Computed values

Within DFT-r2SCAN, Ti-site Na in TiRu (Pm-3m, #221) (rich limits set by the pure elements or spontaneous vacancies, ignoring other compounds) (remark: not checked against measurements; may not be converged with the cell's size) is found to have a defect formation energy of dissolved Na, Ru-rich chemical potentials, bulk Na reference of 1.86 eV and a defect formation energy of dissolved Na, Ti-rich chemical potentials, bulk Na reference of 3.56 eV.
C trapped at a vacancy of Ir in IrO2 (P42/mnm) (C next to 3 O, including the vacancy's formation, C taken from diamond, removed Ir referred to the pure element) was studied in r²SCAN+rVV10 on rescaled r²SCAN geometries (remark: not checked against measurements), where its dissolution energy neglecting zero-point vibrations equals 2.53 eV.